amorphous SiO₂ with 4.1 × 10¹⁴ F atoms/cm², etch step (*O)3SiF + CF4(g) → (*O)2SiF2 + *OCF3 (CF4 breaking the Si-O back bond), at the Si that starts bonded to F at 1.56, O at 1.61, O at 1.62 and O at 1.64 Å, whose 1.64 Å bond breaks, 1.45 nm² cell by HSE06-D3(BJ)//r2SCAN+rVV10 (remark: not checked against measurements; one patch of a glass that a learned potential made; one site of one small amorphous model; the surface is metastable, as it has a lower form) => E_ads of the reactant (negative if bound) -0.23 eV, relative energy of the product (separated reactants = 0) -1.28 eV
Si(100)-(2×1):F with one F per dimer atom, etch step CF3(g) → CF3 (on the site's neighbour Si), with none of the surface's bonds parted (the first reaction of CF3• near the Si-Si back bond of (*Si)2(*SiF)SiF), 1.18 nm² cell by HSE06-D3(BJ)//r2SCAN+rVV10 with a CCSD(T) cluster correction (remark: not checked against measurements) => E_ads of the reactant (negative if bound) -0.18 eV, relative energy of the product (separated reactants = 0) 0.05 eV
clean germanium (111) surface with a 2×2 array of adatoms, reaction Ge2H6(g) → Ge2H5* + H* (dissociative adsorption; Ge2H5 goes to the Ge adatom and H to the Ge rest atom) at an adatom and the nearest rest atom (bare Ge and bare Ge), 1.66 nm² cell by rev-vdW-DF2//r2SCAN+rVV10 (remark: not checked against measurements) => reactant adsorption energy (negative if bound) -0.35 eV, product energy referenced to the separated reactants -0.85 eV
β-Si3N4(0001) with 6.0 NH2 and 6.0 NH per nm², etch step (*N)2ZrF2 + HCl(g) → (*N)ZrClF2 + *NH (HCl breaking the Zr-N back bond; once the site has reacted with 1 HF; Zr in place of the reacting Si atom; the site also has a dative bond to *NH; the site also has a dative bond to *NH2), 1.50 nm² cell by RPBE//r2SCAN+rVV10 (remark: not checked against measurements; a proton is already shared or passed in the adsorbed state) => E_ads of the reactant (negative if bound) -0.53 eV
F-terminated α-Al₂O₃(0001) (10.2 F/nm²), ligand transfer F* + SiCl3(CH3) → Cl* + SiFCl2(CH3), which hands Cl to a top Al atom (originally bonded to 2 O and 2 F), 1.37 nm² cell by RPBE//r2SCAN+rVV10 (remark: not checked against measurements; the starting site has a lower form) => reactant adsorption energy before reaction (negative means binding) 0.47 eV, ΔE (separated reactants → separated products) -0.20 eV, reaction energy from the separated reactants to the adsorbed products, before desorption 0.68 eV, desorption energy of the volatile product -0.88 eV